Simulation summary

r²SCAN+rVV10 predicts that a gain peak (mostly the O-H stretch of OH bonded to Si) in the infrared difference spectrum (after less before, reacting groups only, field normal to the surface, 20 cm-1 line width) of the step O-H* + MoO2Cl2 → O-MoO2Cl* + HCl on Si(100)-(2×1) with coadsorbed OH and H (one pair per dimer, all OH along one edge of the dimer row) (in-plane cell area of 1.2 nm²) (remark: the product may have lower forms) has a harmonic wavenumber of 3770 1/cm.
rev-vdW-DF2 gives the band of the Hf-N stretch of NH bonded to Hf and N (mixed with the skeletal bend at NH bonded to Hf and N; one mode per cell) at the reacting site after the step O-HfCl3* + N2H4 → O-HfCl2(NHNH2)* + HCl (earlier: HfCl4 binds at O-H and loses Cl as HCl) on (101)-oriented alpha-cristobalite SiO2 with 4.9 Q3 Si-OH surface sites per nm² (in-plane cell area of 1.6 nm²) (remark: such values missed their lab check in r2SCAN+rVV10; the product may have lower forms) a harmonic wavenumber of 540 1/cm.
r2SCAN predicts that a Ti substitutional on Si adjacent to the H interstitial in beta-Si3N4 (space group #176) (charge -1, Cs symmetry, local vibrational mode: the 2nd highest of 8) has a harmonic wavenumber of 1649 1/cm.
rev-vdW-DF2 predicts that the band of the antisymmetric Hf-O stretch of O bonded to two Hf (mixed with the antisymmetric Hf-O stretch of O bonded to three Hf; one mode per cell) at the reacting site after the step (O)2HfCl2* + H2O → (O)2HfCl(OH)* + HCl (earlier: HfCl4 binds at O-H and loses Cl as HCl, then the grafted group loses Cl as HCl to another O-H) on hydroxylated (-111) surface of monoclinic HfO2 with 2.3 terminal OH/nm² and 2.3 bridging OH/nm² (in-plane cell area of 1.3 nm²) (remark: such values missed their lab check in r2SCAN+rVV10; the product may have lower forms) has a harmonic wavenumber of 707 1/cm.